OH-terminated α-cristobalite SiO2(101) with 4.9 single Si-OH groups per nm², band of the Mo-O stretch of O bonded to Mo and Si (mixed with the Si-O stretch of O bonded to Mo and Si; bend of OH bonded to Si; one mode per cell) at the reacting site before the step O-MoCl4* + BEt3 → O-MoEtCl3* + BEt2Cl (earlier: MoCl5 binds at O-H and loses Cl as HCl), lateral cell size 1.6 nm² by GGA-PBEsol (remark: such values missed their lab check in r2SCAN+rVV10) → harmonic vibrational frequency 954 cm-1